Simulation summary

Q: What does r2SCAN+rVV10 give for SnS-type Janus monolayer Sn2SeTe having Sn–Se atoms on the top face and Sn–Te atoms on the bottom face (fixed-cell uniform switching path, s the path length in the coordinates of every atom) (remark: not checked against measurements)?
A: The armchair-direction polar displacement of the metals at reaction coordinate s = 0.1 Å is 0.31 Å, the armchair-direction polar displacement of the metals at reaction coordinate s = 0.2 Å is 0.25 Å, the armchair-direction polar displacement of the metals at reaction coordinate s = 0.32 Å is 0.17 Å, the armchair-direction polar displacement of the metals at reaction coordinate s = 0.42 Å is 0.09 Å and the armchair-direction polar displacement of the metals at reaction coordinate s = 0.52 Å is 0.00 Å.